Crystal  Symmetry  Functional  Result
SnPd2Mg2  P4/mbm  r2SCAN  ρ × λ (worst axis) 14.6 ×10⁻¹⁶ Ω m²
RhSr2BaO6  P21/c  r2SCAN  elastic constant C11 151 GPa; elastic constant C12 87.5 GPa; elastic constant C13 71.2 GPa; elastic constant C22 171 GPa; elastic constant C23 48.4 GPa; elastic constant C33 136 GPa